1. La2N2Sn3Y4 (I-4m2, tetragonal): r2SCAN meta-GGA mass density 5.756 g/cm^3, average nearest-neighbor distance 2.577 Å, cell length a 4.811 Å, lattice parameter c 25.37 Å, mean nearest-neighbour distance of La 2.487 Å, mean nearest-neighbour distance of Y 2.334 Å
2. PtTa(100) slab (Pmma, orthorhombic), 11.5 Å slab: EAM (force field) surface energy per unit area 1.78 J m-2